bixbyite In2O3 (Ia-3), N on O's site next to interstitial H, net spin 0 μB at charge +2 and 1 μB at charge +1, in a metastable form at charge +2 by DD-r2SCAN (remark: one charge is never the lowest (negative U); a lower electronic state was found; one vibration describes it poorly; from an extrapolated curve; such values missed their lab check) → Huang Rhys factor (charge +1, from the geometry of charge +2) 99
alpha-quartz SiO2, S_O-Sn_Si associate, total magnetization (μB): 0 for q = +2, 1 for q = +1, metastable minimum for q = +1 by r²SCAN (remark: it has rearranged away from the named sites; one charge is never the lowest (negative U); one vibration describes it poorly; such values missed their lab check) → Huang Rhys factor (charge +2, from the geometry of charge +1) 56, effective phonon energy (charge +2, along the +2/+1 configuration coordinate) 20 meV, Huang Rhys factor (charge +1, from the geometry of charge +2) 98, effective phonon energy (charge +1, along the +2/+1 configuration coordinate) 15 meV, emission width at 0 K (electron capture at charge +2) 0.56 eV
zinc-blende GaAs (F-43m), vacancy of As next to interstitial H, net spin 1 μB at charge +1 and 0 μB at charge 0 by DD-r2SCAN (remark: one charge is never the lowest (negative U); one vibration describes it poorly; from an extrapolated curve; such values missed their lab check) → Huang Rhys factor (charge +1, from the geometry of charge 0) 70
monoclinic ZrO2 (#14), point defect Cd_Zr, total magnetic moment 0 μB for q = 0 and 1 μB for q = -1 by DD-r2SCAN (remark: a lower electronic state was found; one charge is never the lowest (negative U); one vibration describes it poorly; from an extrapolated curve; such values missed their lab check) → Huang Rhys factor (charge -1, from the geometry of charge 0) 140
AlN, point defect C_Al, total magnetization (μB): 0 for q = -1, 1 for q = -2, metastable minimum for q = -1 by HISS (remark: it has rearranged away from the named sites; one charge is never the lowest (negative U); one vibration describes it poorly; from an extrapolated curve; such values missed their lab check) → Huang Rhys factor (charge -2, from the geometry of charge -1) 69
GaN, Sn_Ga-H_i associate, total magnetization (μB): 0 for q = +2, 1 for q = +1, metastable minimum for q = +2 by r²SCAN (remark: one charge is never the lowest (negative U); the pair isn't bound at some charges; one vibration describes it poorly; from an extrapolated curve; such values missed their lab check) → Huang Rhys factor (charge +1, from the geometry of charge +2) 31
CdTe, point defect F_Te, total magnetic moment 1 μB for q = 0 and 0 μB for q = -1 by HISS (remark: one charge is never the lowest (negative U); it has rearranged away from the named sites; one vibration describes it poorly; such values missed their lab check) → Huang Rhys factor (charge 0, from the geometry of charge -1) 120, effective phonon energy (charge 0, along the 0/-1 configuration coordinate) 5 meV, Huang Rhys factor (charge -1, from the geometry of charge 0) 60, effective phonon energy (charge -1, along the 0/-1 configuration coordinate) 16 meV, emission width at 0 K (hole capture at charge -1) 0.16 eV
zinc-blende BN, point defect B_i, total magnetic moment 1 μB for q = +2 and 0 μB for q = +1 by DD-r2SCAN (remark: one charge is never the lowest (negative U); one vibration describes it poorly; such values missed their lab check) → Huang Rhys factor (charge +2, from the geometry of charge +1) 13, effective phonon energy (charge +2, along the +2/+1 configuration coordinate) 90 meV, Huang Rhys factor (charge +1, from the geometry of charge +2) 30, effective phonon energy (charge +1, along the +2/+1 configuration coordinate) 93 meV
cuprite (Cu2O), point defect H_i, total magnetization (μB): 1 for q = 0, 0 for q = -1, metastable minimum for q = 0 by r²SCAN (remark: one vibration describes it poorly; such values missed their lab check) → Huang Rhys factor (charge 0, from the geometry of charge -1) 6.4, effective phonon energy (charge 0, along the 0/-1 configuration coordinate) 12 meV, Huang Rhys factor (charge -1, from the geometry of charge 0) 5.6, effective phonon energy (charge -1, along the 0/-1 configuration coordinate) 14 meV, emission width at 0 K (electron capture at charge 0) 0.12 eV
diamond (C), Al_C-H_i associate, total magnetic moment 0 μB for q = 0 and 1 μB for q = -1 by DD-r2SCAN (remark: the pair isn't bound at some charges; one vibration describes it poorly; from an extrapolated curve; such values missed their lab check) → Huang Rhys factor (charge -1, from the geometry of charge 0) 27
HfZrO4 (Pc), interstitial N, net spin 0 μB at charge +1 and 1 μB at charge 0 by HSE06 (remark: one vibration describes it poorly; from an extrapolated curve; such values missed their lab check) → Huang Rhys factor (charge 0, from the geometry of charge +1) 110
zinc-blende ZnS (#216), point defect N_S, total magnetic moment 1 μB for q = 0 and 0 μB for q = -1 by HSE06 (remark: one vibration describes it poorly; from an extrapolated curve; such values missed their lab check) → Huang Rhys factor (charge 0, from the geometry of charge -1) 38
ZnSe, point defect Se_Zn, total magnetic moment 0 μB for q = 0 and 1 μB for q = -1 by r²SCAN (remark: a lower electronic state was found; one vibration describes it poorly; from an extrapolated curve; such values missed their lab check) → Huang Rhys factor (charge -1, from the geometry of charge 0) 95
β-Ga2O3 (C2/m), P on O's site, on the O site with 4 Ga neighbours at a mean 2.01 Å, net spin 1 μB at charge +4 and 0 μB at charge +3 by HISS (remark: it has rearranged away from the named sites; one charge is never the lowest (negative U); the same atoms are lower as another defect; an unsure charge correction; one vibration describes it poorly; such values missed their lab check) → Huang Rhys factor (charge +4, from the geometry of charge +3) 46, effective phonon energy (charge +4, along the +4/+3 configuration coordinate) 27 meV, Huang Rhys factor (charge +3, from the geometry of charge +4) 66, effective phonon energy (charge +3, along the +4/+3 configuration coordinate) 28 meV, emission width at 0 K (electron capture at charge +4) 0.43 eV
Si2N2O (#36), point defect Ge_Si, total magnetic moment 1 μB for q = -1 and 0 μB for q = -2 by r²SCAN (remark: one charge is never the lowest (negative U); it has rearranged away from the named sites; the same atoms are lower as another defect; one vibration describes it poorly; such values missed their lab check) → Huang Rhys factor (charge -1, from the geometry of charge -2) 63, effective phonon energy (charge -1, along the -1/-2 configuration coordinate) 32 meV, Huang Rhys factor (charge -2, from the geometry of charge -1) 68, effective phonon energy (charge -2, along the -1/-2 configuration coordinate) 26 meV, emission width at 0 K (hole capture at charge -2) 0.48 eV